DFT results

crystal	theory	calculated band gap [eV]	experiment
wurtzite cadmium(II) selenide	r2SCAN0	2.5	band gap 1.7 eV (bulk)